| Compound | Symmetry | System | Method | Remark | Energy of substitution [eV] |
|---|---|---|---|---|---|
| TbIrSi₃ | I4mm | Ga_Si defect (5-fold site), 1 out of 15 | DFT (PBEsol) | - | 0.40 |
| TaNbWCo₉ | C2 | Ti_Nb defect, 1 out of 4 | r2SCAN meta-GGA | - | -0.58 |
| Al₆Ge₅ | R-3c | Si_Al defect, 1 out of 24 | HSE06 hybrid DFT | doubtful: it includes the strain energy of another functional's geometry | 1.36 |
| SrPdSb | P6₃/mmc | Ag_Pd defect, 1 out of 12 | DFT (PBEsol) | - | 0.54 |
| CaCoSb₂ | P4/nmm | Au_Co defect, 1 out of 8 | r2SCAN meta-GGA | - | -0.38 |
| spinel Mg₂VO₄ | - | Cr_V defect, 1 out of 4 | r2SCAN meta-GGA | - | 1.62 |
| Mg₂CdS₂Se | Cmc2₁ | Au_Mg defect, 1 out of 12 | DFT (PBEsol) | - | 3.91 |
| MoSi2-type Au₂Al | I4/mmm | Hg_Al defect, 1 out of 9 | HSE06 hybrid DFT | - | 1.60 |
| Na₂AgP | Cmcm | Pb_Na defect, 1 out of 16 | PBEsol+D3(BJ) | doubtful: it includes the strain energy of another functional's geometry | 1.36 |
| MgY₄Ga₃ | P4/mmm | Ag_Mg defect, 1 out of 4 | r2SCAN+SOC | doubtful: it includes the strain energy of another functional's geometry | -0.57 |
| YbRh₂Si₂ | I4/mmm | Cu_Rh defect, 1 out of 10 | r2SCAN+rVV10 | - | 2.00 |
| Cd2HgZnTe4 | R3m | Ga substituting for Hg, 1 in 4 | r2SCAN+D3(BJ) | - | 0.36 |
| MgPd7As2Te2 | I4/mmm | Si substituting for As, 1 in 4 | r2SCAN meta-GGA | - | 0.10 |
| Sr₂LaInTe₄ | P2/m | Se_Te defect (next to 2 In, 1 La and 3 Sr), 1 out of 16 | HSE06 hybrid DFT | doubtful: it includes the strain energy of another functional's geometry | -0.44 |
| monoclinic Ag₂CO₃ | - | Zn_C defect, 1 out of 6 | BEEF-vdW | doubtful: it includes the strain energy of another functional's geometry | 2.96 |
| RbKAuSb | P2₁/m | Ca_Rb defect, 1 out of 8 | SCAN+rVV10 | doubtful: it includes the strain energy of another functional's geometry | 0.54 |